First-principles data

At the PET-OMAD-S (machine-learned potential) level, TiVSi$_{4}$ [#38] shows a V/N of 13.3 Å³/atom.
According to PET-OMAD-S (machine-learned potential), Li$_{2}$AgSn [#216] has a formation enthalpy of -0.40 eV per atom.
According to PBE+D3(BJ), Sb$_{2}$S$_{3}$ [#166] (remark: doubtful: the gap is so narrow that the bands may be inverted) has a hole eff. mass (directional harmonic avg.) of 0.245 m_e.
At the DFT (PBEsol) level, a neutral Se vacancy in Tl2Ga2SeTe3 [Fmm2] (32-atom cell) shows a computed electronic gap between occupied and empty levels of 0.158 eV.